Calculated properties

ErV8B6 (Pm), far pair | SevenNet-0 (machine-learned potential) | E(pair) − E(isolated defects): 0.124 eV